Pd2Cl5F3 (space group Cm) was studied in PBE0 (remark: doubtful), where its calculated minimum direct band gap equals 2.153 eV.
In experiments on unstrained GaS (P63/mmc), the smallest direct gap is 2.8 eV (298 K, approximate one-photon absorption edge). Within RS-DDH, GaS (gallium monosulfide) (space group No. 58) (-1% strain applied along the [100] axis) is found to have a calculated minimum direct band gap of 3.118 eV.
CaAl2O4 (calcium monoaluminate) (space group No. 11) (+0.8% (001) biaxial strain) was studied in DFT-HSE06, where its calculated minimum direct band gap equals 6.919 eV, its strain energy E_s equals 1.668 meV atom⁻¹ and its avg. in-plane stress (+ = tension) equals 3.203 GPa.
In2AlPAs2 (space group No. 156) was studied in DFT-HSE06, where its calculated minimum direct band gap equals 1.294 eV.